Calculations on Li2CaGeO4 [I-42m] with r2SCAN shifted to the HSE06 gap yield a static refractive index n(0) of 1.74, a high-frequency dielectric constant of 3.02, a refractive index n (λ = 589 nm) of 1.76, a long-wavelength birefringence of 0.012, a birefringence at 589 nm of 0.014 and a V_d of 53.